Calculated properties

Calculations on the (100) surface of theta-Al2O3 (17.4 Å thin film) with SevenNet-l3i5 (machine-learned potential) yield a surface energy per unit area of 0.64 J/m². Measurements on Al2O3 (phase not stated) find a mean surface energy of 0.905 J/m² (face).